Calculated properties

NaMgBO₃ [No. 15]
functional: DFT-PBEsol
theoretical band gap: 3.70 eV

YTh₂Pd₂ [No. 148]
functional: DFT-r2SCAN
remark: the magnetic order is undecided
largest atomic moment: 0.09 μB
magnetisation: 0.05 T
size of the spin polarisation at Fermi level: 4 %
lead of parallel spins over the best other order: 2 meV per magnetic atom